First-principles data

tetragonal Nb5Ag (space group P4/mmm) by hybrid DFT (HSE06) → calculated band gap 0.00 eV
trigonal Cd2Zn4S3Se3 (space group P3m1) by Stillinger-Weber (force field) → K_0 72 GPa